Compound, Space group, Method, Remark, Formation energy [eV per atom]
rhombohedral InAuCu3Sb, R3m, PET-MAD-S 1.6 (machine-learned potential), -, 0.07
Ni2CuTe4S2, Cm, r2SCAN+D3(BJ), -, -0.18
rhombohedral AgW6, R-3, PET-OMAD-S (machine-learned potential), -, 0.26
rhombohedral MoTa4S10, R3m, rVV10, -, -1.11
hexagonal PbCdEu, P6_3mc, MS-B86bl, doubtful: it includes the strain energy of another functional's geometry, -0.51
triclinic Pd2CoGe5Sb3, P1, BEEF-vdW, doubtful: it includes the strain energy of another functional's geometry, 0.01
monoclinic RbKCs2TeSe5, Cm, r2SCAN meta-GGA, -, -0.99
KLiMnCl6, P312, HSE06 hybrid DFT, -, -1.41